Simulation summary

P at the Σ9 (221)[1-10] symmetric tilt grain boundary in bcc Mo, substituting for Mo, 3.36 solute atoms per nm² | r²SCAN + Landauer transport (remark: this method missed its lab check on pure metals' clean boundaries; may not be converged) | ΔγGB (specific resistance change from the clean GB): 0.195 fΩ m² | resistance-area product: 1.09 fΩ m² | R̄: 56.6 % | area-normalised Landauer conductance, G/A: 0.5197 ×10¹⁵ S/m²